- Al$_{2}$In$_{2}$As$_{3}$Sb (R3m), uniaxial strain ∥ [1$\bar{1}$00]: +3%, transverse dimensions constant: DFT (r2SCAN) energy relative to the unstrained cell 7.680 meV/atom, uniaxial stress, positive in tension 2.938 GPa
- CoWZrSi$_{2}$ (I$\bar{4}$m2), (110)-plane biaxial strain: -3%: hybrid DFT (HSE06) (remark: doubtful) energy relative to the unstrained cell 36.90 meV/atom, mean in-plane stress, positive in tension -13.67 GPa
- NbTaSr$_{2}$F$_{14}$ (Pm), (001)-plane biaxial strain: -0.75%: DFT (PBEsol) energy relative to the unstrained cell 0.424 meV/atom, mean in-plane stress, positive in tension -0.690 GPa
- cadmium carbodiimide (R$\bar{3}$m), ε_[11$\bar{2}$0] = +1.5%, uniaxial: BLYP energy relative to the unstrained cell 0.646 meV/atom, uniaxial stress, positive in tension 1.023 GPa
- ZrP$_{2}$O$_{6}$F$_{2}$ (P$\bar{3}$m1), (0001)-plane biaxial strain: +3%: rVV10 energy relative to the unstrained cell 13.56 meV/atom, mean in-plane stress, positive in tension 5.393 GPa
- Mg$_{3}$RbCs$_{2}$H$_{9}$ (R$\bar{3}$m), uniaxial strain ∥ [11$\bar{2}$0]: -3%, transverse dimensions constant: SevenNet-0 (machine-learned potential) energy relative to the unstrained cell 1.745 meV/atom, uniaxial stress, positive in tension -1.237 GPa
- SnCdCu$_{2}$S$_{2}$Se$_{2}$ (C2), (001)-plane biaxial strain: -0.75%: DFT (r2SCAN) energy relative to the unstrained cell 0.690 meV/atom, mean in-plane stress, positive in tension -0.648 GPa
- TaMo5 (Cmmm), +2% biaxial strain in the (001) plane, other dimensions held: EAM (force field) energy relative to the unstrained cell 22.09 meV/atom, mean in-plane stress, positive in tension 10.57 GPa